{"formula": "α-cristobalite SiO2(101) with 4.9 Cl per nm²", "case": "recoil ejection of Si from the surface, kick along the outward normal to the Si atom, which has 4 Si-O bonds to the surface and lies 3.37 Å below the highest atom, 1.63 nm² cell at 0 K", "xc": "r2SCAN molecular dynamics", "remark": "not checked against measurements; it probably has to squeeze past another atom; from the kinematics of one elastic head-on hit from behind, so not a sputtering threshold", "He ion energy required to give the threshold recoil in a head-on elastic collision [eV]": 62.2, "Ne ion energy required to give the threshold recoil in a head-on elastic collision [eV]": 27.9, "Ar ion energy required to give the threshold recoil in a head-on elastic collision [eV]": 28.0, "Kr ion energy required to give the threshold recoil in a head-on elastic collision [eV]": 36.1, "Xe ion energy required to give the threshold recoil in a head-on elastic collision [eV]": 46.8, "electron energy at which the maximum energy transfer T_max equals the threshold recoil energy [keV]": 274}
{"formula": "β-Si3N4(0001) with 6.0 NH2 and 6.0 NH per nm², then modified (added HF: 1.3 per nm²)", "case": "recoil ejection of H from the surface, kick along the outward normal to the H atom and not to its ligands, which has 1 H-F bond to the surface or its ligands and lies 1.54 Å below the highest atom, 1.50 nm² cell at 0 K", "xc": "r2SCAN molecular dynamics", "remark": "not checked against measurements; it passes close to another atom; a weaker kick sends it skimming sideways, and might free it in the end; from the kinematics of one elastic head-on hit from behind, so not a sputtering threshold", "He ion energy required to give the threshold recoil in a head-on elastic collision [eV]": 10.6, "Ne ion energy required to give the threshold recoil in a head-on elastic collision [eV]": 37.8, "Ar ion energy required to give the threshold recoil in a head-on elastic collision [eV]": 71.3, "Kr ion energy required to give the threshold recoil in a head-on elastic collision [eV]": 146, "Xe ion energy required to give the threshold recoil in a head-on elastic collision [eV]": 226, "electron energy at which the maximum energy transfer T_max equals the threshold recoil energy [keV]": 3.14}
{"formula": "initially bare cubic TaN(100), then modified (N replaced by O: 5.2 per nm²)", "case": "recoil ejection of N from the surface, kick along the outward normal to the N atom, which has 4 N-Ta bonds to the surface and lies 2.38 Å below the highest atom, 0.77 nm² cell at 0 K", "xc": "r2SCAN molecular dynamics", "remark": "not checked against measurements; r2SCAN probably overstates the slab's magnetism; it probably has to squeeze past another atom; a weaker kick sends it skimming sideways, and might free it in the end; from the kinematics of one elastic head-on hit from behind, so not a sputtering threshold", "He ion energy required to give the threshold recoil in a head-on elastic collision [eV]": 15.7, "Ne ion energy required to give the threshold recoil in a head-on elastic collision [eV]": 11.2, "Ar ion energy required to give the threshold recoil in a head-on elastic collision [eV]": 14.1, "Kr ion energy required to give the threshold recoil in a head-on elastic collision [eV]": 22.1, "Xe ion energy required to give the threshold recoil in a head-on elastic collision [eV]": 31.2, "electron energy at which the maximum energy transfer T_max equals the threshold recoil energy [keV]": 65.2}
{"formula": "Ni(110) without adsorbates", "case": "recoil ejection of Ni from the surface, kick along the outward normal to the Ni atom, which has 7 Ni-Ni bonds to the surface and is outermost, 0.68 nm² cell at 0 K", "xc": "r2SCAN molecular dynamics", "remark": "this method missed its lab check on differences between elements' cohesive energies; may be off, as the trajectory didn't conserve energy well; from the kinematics of one elastic head-on hit from behind, so not a sputtering threshold", "He ion energy required to give the threshold recoil in a head-on elastic collision [eV]": 22.8, "Ne ion energy required to give the threshold recoil in a head-on elastic collision [eV]": 7.14, "Ar ion energy required to give the threshold recoil in a head-on elastic collision [eV]": 5.64, "Kr ion energy required to give the threshold recoil in a head-on elastic collision [eV]": 5.61, "Xe ion energy required to give the threshold recoil in a head-on elastic collision [eV]": 6.37, "electron energy at which the maximum energy transfer T_max equals the threshold recoil energy [keV]": 129}
{"formula": "aminated monoclinic HfO2(001), with 3.8 bridging NH2 and 3.8 bridging OH per nm², then modified (NH2 replaced by Br: 0.9 per nm²)", "case": "recoil ejection of Br from the surface, kick along the outward normal to the Br atom, which has 1 Br-Hf bond to the surface and lies 0.19 Å below the highest atom, 1.06 nm² cell at 0 K", "xc": "r2SCAN molecular dynamics", "remark": "not checked against measurements; it probably comes clear as an ion, and the cost of making it neutral is counted; from the kinematics of one elastic head-on hit from behind, so not a sputtering threshold", "He ion energy required to give the threshold recoil in a head-on elastic collision [eV]": 32.0, "Ne ion energy required to give the threshold recoil in a head-on elastic collision [eV]": 9.04, "Ar ion energy required to give the threshold recoil in a head-on elastic collision [eV]": 6.55, "Kr ion energy required to give the threshold recoil in a head-on elastic collision [eV]": 5.82, "Xe ion energy required to give the threshold recoil in a head-on elastic collision [eV]": 6.19, "electron energy at which the maximum energy transfer T_max equals the threshold recoil energy [keV]": 180}
{"formula": "initially bare Cu(111), then modified (added S: 1.5 per nm²)", "case": "recoil ejection of S from the surface, kick along the outward normal to the S atom, which has 3 S-Cu bonds to the surface and is outermost, 0.66 nm² cell at 0 K", "xc": "r2SCAN molecular dynamics", "remark": "this method missed its lab check on differences between elements' cohesive energies; from the kinematics of one elastic head-on hit from behind, so not a sputtering threshold", "He ion energy required to give the threshold recoil in a head-on elastic collision [eV]": 12.4, "Ne ion energy required to give the threshold recoil in a head-on elastic collision [eV]": 5.14, "Ar ion energy required to give the threshold recoil in a head-on elastic collision [eV]": 4.93, "Kr ion energy required to give the threshold recoil in a head-on elastic collision [eV]": 6.09, "Xe ion energy required to give the threshold recoil in a head-on elastic collision [eV]": 7.73, "electron energy at which the maximum energy transfer T_max equals the threshold recoil energy [keV]": 66.8}